Computed values

Compound & Case & Theory & Remark & Result \\
\hline
In at the Σ17 (530)[001] symmetric tilt grain boundary in bcc Mo & one solute atom per 0.87 nm² & DFT-PBEsol & only its sign in r2SCAN was checked against measurements & Rice-Wang embrittlement energy per solute atom, signed negative for embrittlers and positive for cohesion enhancers, solute at its lowest-energy site on either fracture surface -2.05 eV \\
Mn-substituted Si site at the tetragonal MoSi2(110)–β-Si3N4(0001) coincidence-lattice interface & solute coverage 1 atom per 0.53 nm², 3:1 coincidence cell, 29.9° rotation, Si3N4 strained 3.1% and 2.8% & RPBE & the same calculation in r2SCAN missed its lab check; an idealized interface, with no sites tried inside the Si3N4; the fracture surfaces are metastable & Rice-Wang embrittlement energy per solute atom, signed negative for embrittlers and positive for cohesion enhancers, solute ending up on the MoSi2 fracture surface -0.16 eV \\
Y-doped Σ11 (113)[1-10] symmetric tilt grain boundary in fcc Cu & solute coverage of one atom per 0.85 nm² & RPBE & only its sign in r2SCAN was checked against measurements & Rice-Wang embrittlement energy per solute atom, signed negative for embrittlers and positive for cohesion enhancers, solute at its lowest-energy site on either fracture surface -0.75 eV \\